First-principles data

Task: estimate the DFT (PBEsol) result for wurtzite AlN with Ga on 12.5% of the cation sites and Y on 12.5% of the cation sites (stress-free, one quasi-random Al36Ga6Y6N48 cell, uniform polarization reversal through the layered hexagonal structure) (remark: the same calculation in r2SCAN+rVV10 missed its lab check; real films switch at far lower fields).
Answer: intrinsic coercive field for forward switching, from the steepest slope of the energy path 24.8 MV/cm and backward intrinsic coercive field (maximum-slope estimate from the switching path) 25.2 MV/cm

Task: estimate the PBEsol on HSE06 geometries result for the Mg-Y pair (Mg_Zr–Y_Zr) in monoclinic zirconium dioxide (spin-1/2 center with charge 0 and roughly C1 symmetry).
Answer: combined contribution of all magnesium atoms to the net spin magnetisation 0.00 electrons, combined contribution of all oxygen atoms to the net spin magnetisation 1.01 electrons, combined contribution of all yttrium atoms to the net spin magnetisation 0.00 electrons and combined contribution of all zirconium atoms to the net spin magnetisation -0.01 electrons

Task: estimate the r2SCAN meta-GGA result for the Si-H pair (Si_C–H_i) in 4H-silicon carbide (k-type C site, M = 0 μB (q = +1), M = 1 μB (q = 0), metastable structure at q = 0) (remark: one charge is never the lowest (negative U); such energies were too low in their lab check).
Answer: vertical photoluminescence energy for electron capture at charge +1 0.28 eV, vertical absorption energy for exciting an electron from the defect at charge 0 to the conduction band 1.47 eV, vertical photoluminescence energy for hole capture at charge 0 1.13 eV and vertical photoionisation energy for hole release from charge state +1 2.32 eV

Q: What does r2SCAN+rVV10 give for the etch step *GaF + HF(g) → *GaF-F + H (on 1 O), where F is shared with In (HF splitting its H-F bond; once the site has reacted with 1 HF) on adsorbate-free amorphous InGaZnO4 (at a site with one Ga that starts bonded to O at 1.87, O at 1.89, O at 1.90, O at 1.94 and F at 2.20 Å, 1.16 nm² cell) (remark: one patch of a glass that a learned potential made; the reference surface relaxed to a lower form; the saddle covers only a later part of the step)?
A: The Ga-F distance at the transition state (a bond that the reaction forms) is 2.51 Å and the fluorine–hydrogen separation in the transition state for the bond that breaks is 1.56 angstrom.

Q: What does rev-vdW-DF2 give for Si3H8 adsorbed on Si-terminated C54-TiSi2(111) precovered with 3.7 N(CH3)2 per nm² (1.36 nm² cell) (remark: an adsorbed state may be short-lived; it may split as it lands)?
A: The total net Bader charge summed over the adsorbate atoms is -0.01 e, the adsorption-induced work function shift Δφ is 0.09 eV and the wavenumber of the stiffest harmonic adsorbate mode is 2158 cm-1.

Q: What does transition-state theory on RPBE with PBEsol's prefactor give for a lone Zr adatom on stepped Ru(0001) at the B step (triangular microfacet) (remark: the same calculation in r2SCAN+rVV10 missed its lab check on barriers; the prefactor is assumed, and may be tenfold off)?
A: The push-out rate per path for descending the step at 25 °C is 43 s⁻¹, the push-out rate per path for descending the step at 100 °C is 6400 s⁻¹, the push-out rate per path for descending the step at 250 °C is 1.9e+06 s⁻¹ and the push-out rate per path for descending the step at 400 °C is 4.6e+07 s⁻¹.

Task: estimate the r2SCAN on HSE06 geometries result for Y on Hf's site next to Zr on Hf's site in HfO2 in Pca21 (charge 0, spin 1/2, about C1 symmetry, nucleus: O with 2 Hf at 2.02 to 2.13 Å and 1 Y at 2.43 Å, 2.35 Å from the atom with the most spin) (remark: the electron may be partly the host's own).
Answer: ¹⁷O NQCC -5.53 MHz and local spin population from Voronoi analysis 0.351 electrons

Task: estimate the RPBE//r2SCAN+rVV10 result for the etch step F2(g) → F (on a further Ge) + F (on the site's own Ge), with the surface's Ge-Ge and Ge-Ge (the named bond) parted, and Ge-H formed (the first reaction of F2 near the Ge-Ge back bond of (*Ge)3GeH) on H-Ge(111) surface with each top Ge atom singly terminated (1.25 nm² supercell) (remark: not checked against measurements).
Answer: E_rxn (product minus isolated reactants) -3.83 eV

Task: estimate the r2SCAN meta-GGA result for an O atom (bonded to 2 In and 1 Zn; 2.67 Å from the defect) at interstitial H (charge +1; as a hydroxyl; nearest metals Zn at 2.4 Å, In at 2.5 Å, Zn at 2.7 Å, In at 2.7 Å and Ga at 3.0 Å) in amorphous In-Ga-Zn oxide (In:Ga:Zn = 2:1:3) (remark: not checked against measurements; a learned potential made the glass; includes a lasting rearrangement of the glass; without the cell's charged background, about 0.2 eV higher per unit of positive charge; with the core hole its sign may differ).
Answer: initial-state chemical shift of the O 1s binding energy from its mean in the defect-free film -0.11 eV and initial-state O 1s core-level binding energy shift relative to the same atom in the defect-free structure 0.11 eV

Q: What does TASK on r2SCAN geometries give for the 3C polytype of SiC (F-43m) with magnesium substituting for 3.12% of the carbon at a dopant density of 1.5×10²¹ cm⁻³ (neutral dopants in a periodic supercell, lattice constants fixed at the undoped r2SCAN values, 3m site symmetry, without SOC) (remark: not checked against measurements; another form is close in energy, and other methods may prefer it)?
A: The dopant-induced VB edge shift (host-core reference) is -0.189 eV, the spectral weight P_Km(k) of the valence band edge state is 78 %, the fraction of the valence band edge state on magnesium is 0.3 %, the ΔE_CBM (doped minus undoped, host cores aligned) is 0.016 eV, the retained spectral weight at the conduction band minimum (CBM) is 80 % and the fraction of the conduction band edge state on magnesium is 3.0 %.

Task: estimate the r2SCAN+rVV10 result for a single Cs atom on free-standing graphene with a double vacancy in its 555-777 reconstruction (remark: not checked against measurements).
Answer: ΔE‡ for passage through the sheet, relative to the landing site 14.39 eV

Task: estimate the RPBE on r2SCAN geometries result for Fe migration by the vacancy mechanism in Os in P63/mmc (on Os's site, paired with a vacancy of Os) (remark: the same calculation in r2SCAN missed its lab check on differences between solutes).
Answer: activation energy of diffusion with equilibrium vacancies 5.72 eV and activation energy of diffusion at a fixed vacancy concentration 2.64 eV

Task: estimate the harmonic transition-state theory on optB88-vdW//rev-vdW-DF2 result for CH3CH2I* → C2H5* + I* on Ir(111) precovered with 2.9 PF3/nm² (1.03 nm² surface supercell) (remark: the same calculation in rev-vdW-DF2 missed its lab check on clean surfaces' barriers; any barrier to entering the layer is left out).
Answer: decadic logarithm of the reactive sticking coefficient at 300 °C in the absence of blocking by the layer 0.0

Q: What does HSE06 ΔSCF give for an O atom (bonded to 3 Al at 1.73 to 1.86 Å; 3.0 Å from the defect's centre; 2.9 Å into the amorphous Al2O3 from the interface at the Ga face (0001) of GaN) at an O vacancy with added H (charge +1; 0.7 Å into the amorphous Al2O3 from the interface at the Ga face (0001) of GaN) in a stack of Al2O3 film on the GaN(0001) substrate (remark: atoms' shifts narrowly missed their lab check; one small model of the interface; the glass has partly ordered)?
A: The ΔBE(O 1s) vs. the interior mean of defect-free amorphous Al2O3 is -0.05 eV.

Task: estimate the HSE06+rVV10 on r2SCAN+rVV10 geometries result for an Pd adatom on a free-standing 1H-MoS2 monolayer with a single top-side S vacancy, biaxially stretched by 6% (adsorbed from above, 80-atom sheet supercell).
Answer: E_HOMO vs. vacuum level on the side with the atom -5.97 eV and LUMO energy relative to the vacuum level on the atom's side -5.13 eV

Q: What does PBE0-D3(BJ)//ωB97X-D3(BJ) give for the metathesis reaction SiH(OCH3)3 + BH3 → SiH2(OCH3)2 + BH2OCH3 in the gas phase (remark: not checked against measurements)?
A: The activation enthalpy ΔH‡ at 298 K for the singlet pathway from isolated reactants is -21.0 kJ mol⁻¹.

Task: estimate the transition-state theory on rev-vdW-DF2//r2SCAN+rVV10 result for the etch step (*N)2(*NH)SiH + HF(g) → (*N)2(*NH)SiF + H2(g) (HF replacing H) on β-Si3N4(0001) with NH2 and NH coverages of 6.0 and 6.0 nm⁻² (1.50 nm² supercell) (remark: r2SCAN+rVV10 missed its lab check on barriers).
Answer: log10 of the elementary-step rate constant in s⁻¹ from the adsorbed state at T = 25 °C -15.9, log10 of the elementary-step rate constant in s⁻¹ from the adsorbed state at T = 250 °C -3.5 and log10 of the elementary-step rate constant in s⁻¹ from the adsorbed state at T = 600 °C 3.2

Q: What does HSE06 on r2SCAN geometries give for an In atom (bonded to 5 O; to 6 O without the defect; 3.89 Å from the defect) at an O vacancy holding two H (charge +2; as one H on metal and a hydroxyl; the missing O was bonded to 2 In and 2 Ga; nearest metals Ga at 1.8 Å, Ga at 1.9 Å, In at 2.7 Å, In at 3.2 Å and Ga at 3.5 Å) in amorphous In-Ga-O with In:Ga = 2:1 (remark: such values missed their lab check, which had only other elements; a learned potential made the glass; includes a lasting rearrangement of the glass)?
A: The ¹¹⁵In quadrupole coupling C_Q (eQV_zz/h) is 158 MHz.

Q: What does LAK on r2SCAN geometries give for Pb-doped 4H-SiC (P6₃mc, 1.3×10²¹ cm⁻³, 2.78% of Si sites substituted) (periodic supercell, dopant charge state q = 0, h site next to 4 C, undoped r2SCAN cell parameters, site point group 3m, SOC not included) (remark: not checked against measurements; another form is close in energy, and other methods may prefer it)?
A: The dopant-induced VB edge shift (host-core reference) is 0.114 eV, the spectral weight P_Km(k) of the valence band edge state is 74 %, the fraction of the valence band edge state on lead is 7.3 %, the ΔE_CBM (doped minus undoped, host cores aligned) is 0.040 eV, the retained spectral weight at the conduction band minimum (CBM) is 97 % and the fraction of the conduction band edge state on lead is 1.7 %.

Task: estimate the r2SCAN meta-GGA result for an O atom (bonded to 3 In and 1 Ga; 2.80 Å from the defect) at an O vacancy with one H 3.3 Å away (charge -1; as H on metal; the missing O was bonded to 2 Ga and 1 Zn; the metals nearest to the vacant site are Ga at 1.6 Å, In at 2.0 Å, Ga at 2.2 Å, Zn at 3.3 Å and In at 3.7 Å) in amorphous In-Ga-Zn-O (In:Ga:Zn = 10:1:1) (remark: such values missed their lab check; a learned potential made the glass; it may ionize in a larger cell; metals trap two of the electrons, and in HSE06 such forms are almost never as stable as charge +1; includes a lasting rearrangement of the glass).
Answer: ¹⁷O NMR quadrupolar coupling parameter C_Q -2.92 MHz and EFG asymmetry parameter η 0.19

Task: estimate the harmonic transition-state theory on rev-vdW-DF2 result for the reaction Si3H8* → SiH3SiH2* + SiH3* on Ni-terminated δ-Ni2Si(100) (axes b < a < c) precovered with 5.7 CO per nm² (1.05 nm² surface supercell) (remark: this method missed its lab check on clean surfaces' barriers; the layer rearranges into a higher form than its reference, and a lower one may exist; it may split as it lands; the barrier may be too high, as the path starts above the reactants' lowest state).
Answer: log10 of the rate constant of the forward reaction in s⁻¹ at 200 °C 1.7, log10 of the rate constant of the forward reaction in s⁻¹ at 300 °C 3.4 and log10 of the rate constant of the forward reaction in s⁻¹ at 400 °C 4.6

Task: estimate the r2SCAN ΔSCF on r2SCAN+rVV10 geometries result for an O atom (in C2H5OZn; bonded to C and Zn) of the adsorbed product of the step O-ZnEt* + N2O → O-Zn(OEt)* + N2 (earlier: ZnEt2 binds at O-H and loses Et as C2H6) on (0001) face of wurtzite-structure ZnO after hydroxylation, carrying 5.6 OH bridges per nm² (at a coverage of 0.92/nm²) (remark: its lab check passed, but had no case like this; the slab has an unscreened polarization field; the slab's own field lowers the top's lines by roughly 0.2 eV against the substrate's; the product may have lower forms).
Answer: O 1s binding energy (referenced to the vacuum level of the adsorbate-free surface, calibrated to one measured line) 533.70 eV, ΔBE(O 1s) vs. the substrate peak 0.43 eV and O 1s XPS shift due to initial-state effects, measured from the substrate's own peak -0.68 eV

Q: What does r2SCAN on HSE06 geometries give for Mg on In's site next to N on O's site in bixbyite In2O3 in Ia-3 (charge +1, spin 1/2, on the In site with 6 O at a mean 2.19 Å, about C1 symmetry, nucleus: O with 1 Mg at 2.03 Å and 3 In at 2.13 to 2.23 Å, 3.16 Å from the atom with the most spin)?
A: The ¹⁷O NQCC is 3.32 MHz and the local spin population from Voronoi analysis is 0.023 electrons.

Task: estimate the r2SCAN+rVV10 result for AlN(10-10), with one NH2 on each top Al and one H on each top N, after adsorbing 8.6 HCl per nm² (0.93 nm² cell) (remark: a rebuilt layer, which a real surface needn't reach; from a provisional projection).
Answer: average Cl–Al ICOHP of added Cl bonded to 1 Al -5.63 eV and mean ICOBI per Cl–Al bond, added Cl with 1 Al neighbours 0.64

Q: What does r2SCAN meta-GGA give for the recoil ejection of SiF2 from the surface of reconstructed amorphous SiO2 with free OH after addition of HF at 5.5 per nm² (whole SiF2 group kicked along the outward surface normal, 2 Si–O bonds to the surface, group's Si atom 2.10 Å below the topmost atom, 1.45 nm² cell, 0 K) (remark: a learned potential made the glass; on a coarse k-mesh that may miss the band edges)?
A: The computed band-gap energy of the slab before the impulse is applied is 6.50 eV.

Q: What does harmonic transition-state theory on rev-vdW-DF2 give for Zr(CH3)2(ads) → Zr(CH3)(ads) + CH3(ads) on ZrSi2(021) (Si termination, axis order c < a < b) (remark: this method missed its lab check on barriers; the barrier may be too low, as DFT didn't follow the whole path)?
A: The log10 of the rate constant of the forward reaction in s⁻¹ at 200 °C is 9.3, the log10 of the rate constant of the forward reaction in s⁻¹ at 300 °C is 9.9, the log10 of the rate constant of the forward reaction in s⁻¹ at 400 °C is 10.3 and the log10 of the reverse rate constant in s⁻¹ at 300 °C, per site at unit coverages is 3.9.

Q: What does r2SCAN+rVV10 give for a ferroelectric Pca2_1 Hf0.5Zr0.5O2(001) film sandwiched between O-terminated IrO2(100) electrodes under short-circuit conditions (8 cation planes thick, ordered alloy, rutile IrO2 strained to fit the film, abrupt single-domain model, polarization counted from cubic fluorite, with 1/2 O added and 1/2 H added for each outermost cation at its top interface) (remark: not checked against measurements; sensitive to spin; such voltages were far off in lab checks, mostly with the wrong sign)?
A: The V_built-in (top-electrode minus bottom-electrode electron barrier, zero electric displacement) is 1.53 V.

Task: estimate the ωB97X-D3(BJ) result for the product complex of the gas-phase protolysis Cu(P(CH3)3)(acac) + HI → Cu(P(CH3)3)I + Hacac (singlet; Hacac: acetylacetone (enol), acac: acetylacetonate).
Answer: entropy minus the summed entropies of the isolated reactants, all at 1 bar and 298 K -143.8 J/(mol K), bond length d_O–H of the additional bond between the two reacting species 1.60 angstrom, O-H Mayer bond order (extra bond between the reactants) 0.17 and q_Hirshfeld (first reactant fragment) 0.31 e

Q: What does rev-vdW-DF2 give for solid Al2(tmeda)(Me)6 (molecular crystal, space group P21/c, 2 formula units per primitive cell) (remark: this method missed its lab check on differences between like compounds; melting and decomposition are ignored; this method overstates metal-organics' vapor pressures, on average over tenfold; this functional's sublimation energies depend on the pseudopotentials)?
A: The vapour pressure at 100 °C expressed as log₁₀(p/Pa) is -0.5 and the vapour pressure at 150 °C expressed as log₁₀(p/Pa) is 1.7.

Q: What does PBEsol on r2SCAN geometries give for vacancy-mediated Be diffusion in ruthenium monosilicide in No. 221 (substituting for Si, as a complex with a vacant Si site) (remark: not checked against measurements; activation energies built on it missed their lab check)?
A: The 3D migration barrier is 2.09 eV and the highest saddle-point energy for solute jumps, relative to the most stable solute–vacancy pair is 1.40 eV.

Task: estimate the LAK on r2SCAN geometries result for an In atom (bonded to 6 O; 2.56 Å from the defect) at interstitial H (charge -1; as a hydroxyl; nearest metals In at 2.6 Å, In at 2.7 Å, In at 2.8 Å, Zn at 3.2 Å and In at 3.2 Å) in amorphous In-Ga-Zn-O (In:Ga:Zn = 4:1:1) (remark: such values missed their lab check, which had only other elements; a learned potential made the glass; it may ionize in a larger cell; metals trap two of the electrons, and in HSE06 such forms are almost never as stable as charge +1).
Answer: ¹¹⁵In quadrupole coupling C_Q (eQV_zz/h) -153 MHz

Task: estimate the r2SCAN meta-GGA result for a Zn atom (bonded to 4 O; 3.75 Å from the defect) at an O vacancy (charge 0; the missing O was bonded to 3 In; nearest metals In at 1.3 Å, In at 1.7 Å, In at 3.4 Å, Zn at 3.5 Å and In at 3.5 Å) in amorphous In-Zn oxide (In:Zn = 2:1) (remark: not checked against measurements; a learned potential made the glass; the structure isn't a minimum in HSE06; it may ionize in a larger cell; includes a lasting rearrangement of the glass; with the core hole its sign may differ).
Answer: initial-state chemical shift of the Zn 1s binding energy from its mean in the defect-free film -0.06 eV and initial-state Zn 1s core-level binding energy shift relative to the same atom in the defect-free structure -0.04 eV